Computed values

Compound	Symmetry	Case	Theory	Calculated electronic band gap [eV]	observed
Li₅AgCu₄	Cmmm, orthorhombic	under uniaxial strain of -2.25% in the [100] direction	GGA-PBEsol	0.00	-
Pt3SiGe4	R3m	-	HLE17	0.00	-
Ga4Al2P5Sb	P3m1	on the lattice of Ga4Al2As5Sb	HSE	0.36	-
Mg₃ZnO₄	C2/m, monoclinic	+1.5% equibiaxial strain in (100)	HSE	4.95	-
Ti₄GaGeN₂	P6̄m2, hexagonal	-	DFT-LDA	0.00	-
NaSbSe₂	R3m, rhombohedral	-	HSE	0.91	NaSbSe2 (Fm-3m): band gap = 1.3 eV (298 K, approximate)
Au₂ZnSb	R3m, rhombohedral	-	rev-vdW-DF2	0.00	-
InB₄P₃As₂	R3m, rhombohedral	external pressure of 1.5 GPa	HSE	0.00	-
HfZr₂NbN₄	Pmm2, orthorhombic	-	HSE	0.00	-
Nb₂H	C222, orthorhombic	-	HSE	0.00	-
Mg₂Al₂Te₄Se	P3̄m1, trigonal	under uniaxial strain of -0.5% in the [11̄00] direction	rVV10	0.68	-
Cd2GeSiP4	I-4	on the lattice of Cd2GeSiAs4	GGA-PBEsol	0.57	-
In₃GaAsPSb₂	Cm, monoclinic	-1% equibiaxial strain in (001)	HISS	0.52	-
Ti3MoSi2	Cmmm	-	DFT-LDA	0.00	-
Zr₃TiN₄O₂	Amm2, orthorhombic	-	HSE	2.31	-
Sc₂C (discandium carbide)	R3̄m, rhombohedral	lattice parameters set to Y₂C values	DFT-LDA	0.00	-